Computed values

| compound | symmetry | case | theory | remark | result |
|---|---|---|---|---|---|
| anatase TiO$_{2}$ | I4$_{1}$/amd | substitutional Fe on the Ti site ($\mathrm{Fe_{Ti}}$), charge -1, spin 5/2, about D2d symmetry, nucleus: Ti with 6 O at 1.90 to 2.00 Å, 3.03 Å from the atom with the most spin, mean of 4 alike | r2SCAN on HSE06 geometries | hardly checked against measurements for such a metal; in a test radical the isotropic part was over 25% off the all-electron value | isotropic part of the ⁴⁷Ti hyperfine tensor -0.37 MHz; dipolar hyperfine constant T for ⁴⁷Ti (A∥ = a$_{iso}$ + 2T) -0.17 MHz |
| clean monoclinic HfO$_{2}$(001) | - | ordered monolayer of the thiol C6H6S (R-SH → RS* + H*, R = phenyl, H* on a surface anion), 2-molecule cell, 2.53 molecules/nm² | r2SCAN+rVV10 on rev-vdW-DF2 geometries | this kind of calculation missed its lab check; such changes were mostly too negative; includes a rearrangement of the surface | coating-induced vacuum level shift without band bending -0.68 eV |
| gas-phase ion-pair formation e⁻ + Co(allyl) → Co⁺ + allyl⁻ + e⁻ | - | - | B2GP-PLYP-D3(BJ)//ωB97X-D3(BJ) | not checked against measurements | thermochemical onset at 0 K 8.78 eV |
| a free-standing (001) film of 6 cation layers cut from tetragonal (P42/nmc) ZrO2 | - | indexed on a 3.6 × 3.6 × 5.2 Å cell, with 4 H2O taken up on each face per 26 Å² cell | PBEsol on r2SCAN+rVV10 geometries | the same calculation in r2SCAN+rVV10 missed its lab check; it may have no barrier to the lower form; only metastable | surface energy σ (mean of both faces, relative to the crystal and free H2O at 0 K) -1.0 J/m2; adsorption energy per H$_{2}$O relative to the bare film (negative if favorable) -0.948 eV |